Calculated properties

Task: estimate the DFT-r2SCAN result for neutral interstitial C in rhombohedral Zr<sub>3</sub>C<sub>2</sub> in R-3c, No. 167 (30-atom cell).
Answer: greatest distance moved by any host atom 0.140 Å

Q: What does DFT-PBEsol give for neutral interstitial C in orthorhombic tungsten semicarbide (24-atom cell)?
A: The greatest distance moved by any host atom is 0.150 Å.